Simulation summary

Calculations on a gain peak (mostly the O-H stretch of OH bonded to Si) in the infrared difference spectrum (after less before, reacting groups only, field normal to the surface, 20 cm-1 line width) of the step O-H* + HfCl4 → O-HfCl3* + HCl on (10-10) surface of α-quartz SiO2 bearing 7.6 vicinal silanols per nm² (1.3 nm² cell) with r²SCAN+rVV10 (remark: such values missed their lab check in r2SCAN+rVV10; the product may have lower forms) yield an ω_harm of 3792 cm^-1.